Computed values

CdTeSe2 (C2/m) by optB88-vdW (remark: without LO-TO splitting) => highest optical phonon frequency at Γ 189 cm^-1